Zn-doped polar orthorhombic Hf0.5Zr0.5O2 (Pca2₁) with Zn on 3.12% of cation sites and charge-compensating vacancies on 1.56% of O sites (epitaxial constraint: polar phase (111), biaxial strain -2%, orientation of lowest energy for this phase, 1 SQS, Zr16Hf15ZnO63) was studied in r²SCAN+rVV10, where its cell volume per cation equals 32.81 Å³ and its average biaxial film stress σ_f (compressive negative) equals -7.7 GPa.
rocksalt-structured AlN with 12.5% of its cation sites taken by Zn and 12.5% by Ge (0 GPa, Al36Zn6Ge6N48 quasirandom supercell, single configuration) was studied in r²SCAN+rVV10, where its cell volume per cation equals 17.07 Å³.
Within r²SCAN+rVV10, Be/Ti co-doped zinc-blende AlN (12.5% Be and 12.5% Ti, as fractions of cation sites) (0 GPa, Al36Be6Ti6N48 quasirandom supercell, single configuration) is found to have a cell volume per cation of 20.62 Å³.
Y-doped polar orthorhombic Hf0.5Zr0.5O2 (Pca2₁) with Y on 12.5% of cation sites and charge-compensating vacancies on 3.12% of O sites (biaxially strained (-2%) (001) film, single Hf14Zr14Y4O62 SQS, coherent polarization reversal, O-crossing path through Pbcm (cation planes traversed)) was studied in r²SCAN+rVV10, where its transition-state volume per cation equals 33.30 Å³ and its calculated electronic band gap (at the transition state) equals 3.66 eV.
antipolar orthorhombic (Pbca) HfO2 doped with 6.25 cat.% Ba, charge-compensated by oxygen vacancies on 3.12% of the O sites (epitaxial constraint: polar phase (001), biaxial strain 0%, orientation of lowest energy for this phase, 1 SQS, Hf30Ba2O62) was studied in r²SCAN+rVV10, where its cell volume per cation equals 33.74 Å³ and its average biaxial film stress σ_f (compressive negative) equals 1.5 GPa.
polar orthorhombic (Pca21) HfO2 with Y on 3.12% of the cation sites and V on 3.12% of the cation sites (stress-free, one quasi-random Hf30YVO64 cell, lowest unconstrained path found for polarization reversal in 32 formula units) was studied in r²SCAN+rVV10 (remark: the saddle is unconfirmed), where its transition-state volume per cation equals 33.32 Å³ and its calculated electronic band gap (at the transition state) equals 2.66 eV.
antipolar orthorhombic (Pbca) HfO2 with Y on 6.25% of the cation sites and compensating vacancies on 1.56% of the O sites (clamped to the polar phase's (111) plane at 0% biaxial strain, in its own lowest orientation, one quasi-random Hf30Y2O63 cell) was studied in r²SCAN+rVV10, where its cell volume per cation equals 33.38 Å³ and its average biaxial film stress σ_f (compressive negative) equals 0.6 GPa.
Sc-doped polar orthorhombic HfO2 (Pca2₁) with Sc on 6.25% of cation sites and charge-compensating vacancies on 1.56% of O sites ((111) film, in-plane biaxial strain +2%, a single quasi-random Hf30Sc2O63 configuration, best (lowest) unconstrained path found for reversing P in 32 f.u.) was studied in r²SCAN+rVV10, where its transition-state volume per cation equals 33.75 Å³ and its calculated electronic band gap (at the transition state) equals 4.24 eV.
Within r²SCAN+rVV10, polar orthorhombic (Pca21) Hf0.25Zr0.75O2 with Sr on 3.12% of the cation sites and compensating vacancies on 1.56% of the O sites (stress-free, one quasi-random Zr24Hf7SrO63 cell, uniform polarization reversal with the polar and spacer layers swapping roles) is found to have a transition-state volume per cation of 34.08 Å³ and a calculated electronic band gap (at the transition state) of 4.19 eV.
polar o-Hf0.5Zr0.5O2 co-doped with cation-site Y (12.5%) and anion-site F (6.25%) (0 GPa, Hf14Zr14Y4O60F4 quasirandom supercell, single configuration) was studied in r²SCAN+rVV10, where its cell volume per cation equals 34.34 Å³ and its average anion off-centering along the polar direction, relative to the fluorite sites equals 0.276 Å.
Within r²SCAN+rVV10, Be-Si co-doped wurtzite GaN with 4.17% Be and 4.17% Si on the cation sites (0 GPa, Ga44Be2Si2N48 quasirandom supercell, single configuration) is found to have a cell volume per cation of 22.10 Å³, a c/a ratio of 1.629 and an internal parameter u averaged over the cell of 0.3767.
Within r²SCAN+rVV10, Zn-Hf co-doped wurtzite Al0.75Sc0.25N with 4.17% Zn and 4.17% Hf on the cation sites (zero stress, one Al32Sc12Hf2Zn2N48 SQS supercell, best unconstrained minimum-energy path found for switching 48 f.u.) is found to have a transition-state volume per cation of 23.21 Å³, an axial ratio c/a of the saddle-point configuration of 1.537 and a calculated electronic band gap (at the transition state) of 3.11 eV.
Ca-Hf co-doped wurtzite AlN with 16.7% Ca and 16.7% Hf on the cation sites ((0001) film with ε_xx = ε_yy = +3% in the film plane, one Al32Ca8Hf8N48 SQS supercell, all dipoles reversed together via the layered hexagonal structure) was studied in r²SCAN+rVV10, where its transition-state volume per cation equals 22.49 Å³, its axial ratio c/a of the saddle-point configuration equals 1.325 and its calculated electronic band gap (at the transition state) equals 1.17 eV.
Within r²SCAN+rVV10, Mg/V co-doped zinc-blende AlN (25% Mg and 12.5% V, as fractions of cation sites) (0 GPa, Al30Mg12V6N48 quasirandom supercell, single configuration) is found to have a cell volume per cation of 22.11 Å³.
polar orthorhombic (Pca21) ZrO2 with Y on 6.25% of the cation sites and V on 6.25% of the cation sites (zero stress, one Zr28Y2V2O64 SQS supercell, best unconstrained minimum-energy path found for switching 32 f.u.) was studied in r²SCAN+rVV10, where its transition-state volume per cation equals 34.31 Å³ and its calculated electronic band gap (at the transition state) equals 2.49 eV.
polar orthorhombic (Pca21) Hf0.5Zr0.5O2 with Gd on 12.5% of the cation sites and compensating vacancies on 3.12% of the O sites (clamped to the polar phase's (111) plane at -2% biaxial strain, in its own lowest orientation, one quasi-random Hf14Zr14Gd4O62 cell) was studied in r²SCAN+rVV10, where its cell volume per cation equals 33.81 Å³ and its average biaxial film stress σ_f (compressive negative) equals -5.9 GPa.